Calculated properties

Compound	Symmetry	System	Functional	Remark	Result
ordered MoSe0.5Te1.5	Cm, monoclinic	-	LDA	-	effective mass of electrons 0.58 m_e
Al5CuTi4	P3m1, trigonal	Cd incorporated on the Al sublattice (Cd_Al) (site 4 of 5), 1 of 20 replaced	BEEF-vdW	-	substitution energy 1.02 eV
Nb12Sb3Ta	Pmmm, orthorhombic	neutral vacant Nb site (Va_Nb) (site 1 of 5), 32-atom supercell, referenced to the pure elements	N12	doubtful: it includes the strain energy of another functional's geometry	defect formation enthalpy ΔHf 3.80 eV
ordered PtSe1.5Te0.5	C2/m, monoclinic	In incorporated on the Pt sublattice (In_Pt) (next to 5 Se and 1 Te), 1 of 12 replaced	r2SCAN	doubtful: it includes the strain energy of another functional's geometry	substitution energy -0.37 eV
Ge2Sc7Te2 (010) surface	Imm2, orthorhombic	13.7 Å thick film	BEEF-vdW	-	workfunction 3.91 eV
Mg2Pb2S5Sn (11-20) surface	R-3m, rhombohedral	7.9 Å thick film	TASK	-	calculated min. direct gap 2.624 eV
BrInS2Sn	P21/m, monoclinic	two-dimensional (2D) nanosheet, 1 ML	WC	-	electron affinity (EA) 4.28 eV
RuFeIr3	C2/m	-	PBEsol	-	bulk elastic modulus 313 GPa
Ba2Ca2CoMnN4	Cm, monoclinic	-	WC	-	net magnetic moment μ 0.30 Bohr magnetons per atom
ordered Mg2Si0.25Sn0.75 (111) surface	Pm-3m, cubic	3.8 Å thick film	LDA	doubtful: it includes the strain energy of another functional's geometry	surface energy γ 0.63 J/m²
CsF6GaSn	P1, triclinic	-	HSE12s	-	calculated max. energy gap near EF 5.644 eV; calculated energy of the lowest unoccupied state relative to the highest occupied state 5.644 eV
BiI6Na2Tl	R3, rhombohedral	neutral antisite Tl on the Na sublattice (Tl_Na) (site 2 of 2), 30-atom supercell, referenced to the pure elements	SevenNet-l3i5 (machine-learned potential)	-	defect formation enthalpy ΔHf 1.14 eV
Sr5O4	I4/m	(101) surface, 8.8 Å film	PBEsol	-	calculated bandgap 0.00 eV
Ca3Ga2Ge4	C2/m, monoclinic	-	r2SCAN+SOC	-	DOS within ~0.2 eV of EF 0.100 states/eV per atom
Pd2Si2Yb	I4/mmm, tetragonal	neutral H in an interstitial position (H_i), 25-atom supercell, referenced to the pure elements	MS-B86bl	doubtful: it includes the strain energy of another functional's geometry	defect formation enthalpy ΔHf 0.49 eV
GeHf4Ni	I422, tetragonal	neutral antisite Hf on the Ni sublattice (Hf_Ni), 24-atom supercell, referenced to the pure elements	SevenNet-l3i5 (machine-learned potential)	-	defect formation enthalpy ΔHf 2.25 eV
In3NP2 (110) surface	Cmc21, orthorhombic	7.7 Å thick film	MACE-MPA-0 (machine-learned potential)	-	surface energy γ 0.52 J/m²
Sc2In2GaN5	R-3m	neutral Sc vacancy, 30-atom cell	r2SCAN	doubtful: the moment doesn't fit the electron count, so bands are partly filled on this k-mesh	calculated max. energy gap near EF 1.992 eV; calculated energy of the lowest unoccupied state relative to the highest occupied state 0.000 eV
La2PSb2Sc2	I4/mmm, tetragonal	-	PET-OMat-S (machine-learned potential)	without LO-TO splitting	maximum zone-center phonon frequency (no LO-TO splitting) 497 cm-1
D022 NbPd3	I4/mmm, tetragonal	Mg incorporated on the Pd sublattice (Mg_Pd) (site 2 of 2), 1 of 27 replaced	HSE06	-	DOS within ~0.4 eV of EF 0.390 states/eV per atom
CdPb3S2Se2 (11-20) surface	R-3m, rhombohedral	10.4 Å thick film	SCAN+rVV10	-	ionisation energy 4.97 eV
KSr2BiO5	Immm	-	r2SCAN+D4	-	effective mass of electrons 0.58 m_e
TaN	I41md	(110) surface, 17.4 Å film	LDA	-	calculated min. direct gap 0.571 eV
F6Pb2Sr (001) surface	Immm, orthorhombic	6.2 Å thick film	rev-vdW-DF2	-	electron affinity (EA) 2.29 eV
Ge4Nb4TaZr	P4/m, tetragonal	-	r2SCAN	-	density 9.102 g/cm³; avg. NN distance rNN 2.630 Å; unit cell dimension a 6.930 Å; unit cell dimension c 3.549 Å; mean bond length at the Zr site for 4-fold coordination 2.721 Å; mean bond length at the Nb site for 4-fold coordination 2.681 Å
ordered Ba0.5Sr3.5PbTe5	Amm2, orthorhombic	-	PBEsol	-	Sr4PbTe5–Ba4PbTe5 mixing energy (I4/mmm endmembers as reference) 6.058 meV/atom
Mo3S6Se2V	Cm, monoclinic	neutral vacant Se site (Va_Se) (site 2 of 2), 24-atom supercell	LDA	-	DOS within ~0.4 eV of EF 0.382 states/eV per atom
AsCaCu	P31m, trigonal	-	r2SCAN	-	calculated energy of the lowest unoccupied state relative to the highest occupied state 0.000 eV
AsCu2Ga6P3Te4	Fmm2, orthorhombic	-	LDA	doubtful: it includes the strain energy of another functional's geometry	ΔEf -0.22 eV atom⁻¹
CuGeSr (100) surface	I41md, tetragonal	8.6 Å thick film	r2SCAN	-	surface energy γ 0.99 J/m²
Hf2Si (dihafnium silicide)	P-62m, hexagonal	(10-10) surface plane, 6.3 Å thick film	HSE06	-	calculated bandgap 0.00 eV
Ag4Mg6Y	P-6m2, hexagonal	neutral vacant Mg site (Va_Mg) (13-fold site), 33-atom supercell	LDA	-	DOS within ~0.4 eV of EF 0.422 states/eV per atom